1. BaAu2SiTe4 (I222, orthorhombic): r2SCAN+rVV10 electron effective mass m_e* along the c direction 0.29 m₀, electron effective mass along the a axis 0.38 m₀, electron effective mass along the b axis 0.44 m₀